PBEsol on r2SCAN+rVV10 geometries gives an unsupported (112̄0) slab of corundum-type α-Ga₂O₃ (space group R3̄c) containing 6 cation layers (H₂O adsorbed on both surfaces at 4 per 39 Å² each, indexed to lattice parameters 5.0, 5.0 and 13.4 Å) (remark: not checked against measurements) an energy relative to the bulk β (C2/m) phase and free H2O at 0 K of -88.8 meV per cation and an energy of the crystal that it was cut from relative to the bulk β (C2/m) phase of 24.7 meV per cation.